DFT results

Compound, Symmetry, Case, Functional, Result, measured
Bi1 Br1 S1, No. 156, -, r²SCAN+rVV10, density 5.96 g/cm³; decomposition energy ΔE_d (compound minus competing phases) 51 meV per atom; cohesive energy 2.97 eV per atom, "Bi1 Br1 S1 (Pnma): density 6.83 g/cm³ (298 K, X-ray)"
B2 H1 Li3, No. 63, -, GGA-PBE, density 1.16 g/cm³; decomposition energy ΔE_d (compound minus competing phases) 117 meV per atom; cohesive energy 3.40 eV per atom; total density of states (TDOS) at E_F 0.06 per eV per atom, -
Ta1 Zn3, No. 221, -, r²SCAN, density 10.67 g/cm³; decomposition energy ΔE_d (compound minus competing phases) 14 meV per atom; cohesive energy 3.20 eV per atom; total density of states (TDOS) at E_F 0.29 per eV per atom, -
As1 Cu1 I1 Sc1, No. 164, -, r²SCAN, density 5.41 g/cm³; decomposition energy ΔE_d (compound minus competing phases) 3 meV per atom; cohesive energy 4.02 eV per atom, -
ordered Cs2Sn0.5Si0.5P2, No. 5, -, r²SCAN+rVV10, density 3.90 g/cm³; decomposition energy ΔE_d (compound minus competing phases) 17 meV per atom, -
ordered Mg0.5Cd0.5SiAs2, No. 82, -, r²SCAN+rVV10, density 4.37 g/cm³; decomposition energy ΔE_d (compound minus competing phases) -1 meV per atom; cohesive energy 3.43 eV per atom, -
Nb2 Se6 Sr1 W1, No. 174, -, r²SCAN+rVV10, density 6.43 g/cm³; decomposition energy ΔE_d (compound minus competing phases) 9 meV per atom; cohesive energy 5.18 eV per atom, -
B2 YAu, -, -, r²SCAN, density 10.30 g/cm³; decomposition energy ΔE_d (compound minus competing phases) 41 meV per atom; cohesive energy 4.69 eV per atom; total density of states (TDOS) at E_F 0.51 per eV per atom, -
Cu1 Pb1 Y1, No. 186, -, r²SCAN, density 8.89 g/cm³; decomposition energy ΔE_d (compound minus competing phases) 21 meV per atom; cohesive energy 4.12 eV per atom; total density of states (TDOS) at E_F 0.12 per eV per atom, -
1T-TaS2, -, -, r²SCAN+rVV10, density 6.97 g/cm³; decomposition energy ΔE_d (compound minus competing phases) 28 meV per atom; cohesive energy 6.02 eV per atom; total density of states (TDOS) at E_F 0.49 per eV per atom, "density 7.16 g/cm³ (1s, x-ray); TaS2 (phase not stated): cohesive energy 5.87 eV per atom"
As2 Ba1 Sn2, No. 166, -, vdW-DF3-opt2, density 5.88 g/cm³; total density of states (TDOS) at E_F 0.02 per eV per atom, -
Mg4Zn3, P6/mmm, -, r²SCAN, density 3.80 g/cm³; decomposition energy ΔE_d (compound minus competing phases) 33 meV per atom; cohesive energy 1.68 eV per atom; total density of states (TDOS) at E_F 0.32 per eV per atom, -
2H-LiTaS2, No. 194, -, r²SCAN, density 6.65 g/cm³; decomposition energy ΔE_d (compound minus competing phases) 40 meV per atom; cohesive energy 5.27 eV per atom, -
As1 Cd1 Sb8, No. 8, spin-paired calculation, r²SCAN+rVV10, density 6.62 g/cm³; cohesive energy 2.64 eV per atom; total density of states (TDOS) at E_F 0.276 per eV per atom, -
Br4 Cl2 Ge3, No. 2, -, r²SCAN+rVV10, density 3.83 g/cm³; decomposition energy ΔE_d (compound minus competing phases) 26 meV per atom; cohesive energy 2.97 eV per atom, -
BaAg2GeS4, I-42m, -, r²SCAN, density 4.85 g/cm³; decomposition energy ΔE_d (compound minus competing phases) -33 meV per atom; cohesive energy 3.85 eV per atom, "density 4.93 g/cm³ (tetragonal, calculated from X-ray cell)"